DFT results

an O vacancy near the interface of amorphous Al2O3 on monolayer WSe2, 5.5 Å into the amorphous Al2O3 from interface 2, at a site bonded to 3 Al by TASK (remark: one site in one model; a metastable level in HSE06; includes a wider rearrangement of the stack; an unsure charge correction; a lower structure may be missing; the same calculation in HSE06 missed its lab check) => (+2/+1) charge transition level above the VBM of monolayer WSe2 1.37 eV
a W vacancy near the interface of amorphous HfO2 on monolayer WSe2, 3.2 Å into the monolayer WSe2 from interface 1, at a site bonded to 6 Se by HISS (remark: one site in one model; one charge is only metastable; the defect moves or rebonds away from this site; not converged with the cell's size; the same calculation in HSE06 missed its lab check) => (+3/+2) charge transition level above the VBM of monolayer WSe2 -0.12 eV